First-principles data

When Se-doped InSb (F-43m, 4.5×10²⁰ cm⁻³, 3.12% of Sb sites substituted) (periodic array of neutral dopants, at the undoped r2SCAN+rVV10 lattice, no spin-orbit coupling) is calculated with LAK on r²SCAN geometries (remark: the same calculation in HSE06 missed its lab check), the rise of the absorption edge (undoped host with as many electrons in rigid bands) is 0.936 eV, the optical effective mass (undoped host with as many electrons in rigid bands) is 0.185 m_e and the unscreened plasma energy (undoped host with as many electrons in rigid bands) is 1.83 eV.